DFT results

formula; space group; case; functional; magnetization M [μB/atom]
FeMnCo2Ni8; P-31m; -; DFT-LDA; 1.1
Fe4PdNi5; Pmmm; -; hybrid DFT (HSE06); 1.6
CeCu2In; Fm-3m; (110) face, 7.0 Å thick layer; DFT (r2SCAN); 0.2
RuCo2Ni2Al5; P4mm; (110) surface, 4.1 Å film; WC; 0.1
CoPtNi2; I-4m2; -; DFT (r2SCAN); 1.0
KLiMnCl6; P312; -; r²SCAN+rVV10; 0.3
holmium dodecaboride (HoB12); Fm-3m; (001) face, 7.4 Å thick layer; LDA+U+SOC; 0.3
K2TiF5; Immm; (100) face, 8.0 Å thick layer; DFT (r2SCAN); 0.1